crystal; case; functional; remark; shortest bond length O-Y [Å]; longest bond length O-Y [Å]; bond length O-Si (to the adsorbate) [Å]
fluorinated bixbyite Y2O3(111), with 3.1 bridging F per nm²; "surface O atom (bonded to 3 Y, and to Si of the adsorbate; 0.2 Å below the adsorbate-free surface's top heavy atom) beside reacted SiMe3Cl (split into C3H9Si (on O) and Cl (on Y)), coverage 0.52 per nm²"; r2SCAN+rVV10; other products may be lower; 2.42; 2.47; 1.67